HSE06 gives NiZnAgF6(10-2) surface (#15) (outermost layer F, subsurface 2 F, F, AgZnNi and 2 F, from the bulk band edges) an ionization potential of 8.16 eV.
r2SCAN predicts that Sr3GeN3(10-11) surface (#148) (outermost layer Sr, subsurface N, from the bulk band edges) has an ionization potential of 2.18 eV.
r²SCAN+U gives NiMgAgF6(001) surface (#15) (outermost layer 3 F, subsurface MgNi, from the bulk band edges) an ionization potential of 9.49 eV.
r2SCAN gives VNb9O25(100) surface (#82) (outermost layer O, subsurface Nb (out of NbO), O (out of NbO2), a half layer of O, NbO (out of NbO2), O (out of NbO) and O, from the bulk band edges) a conduction band minimum below the vacuum level of 3.90 eV.